When MnCoNiGe (space group F-43m) is calculated with r2SCAN meta-GGA, the ρ is 8.43 g/cm³, the energy of cohesion is 4.41 eV per atom and the density of states at the Fermi level is 0.25 per eV per atom.
When ThC4 (space group C2/m) is calculated with r2SCAN meta-GGA, the ρ is 7.67 g/cm³, the decomposition energy (negative if stable) is 101 meV/atom, the energy of cohesion is 7.41 eV per atom and the density of states at the Fermi level is 0.21 per eV per atom.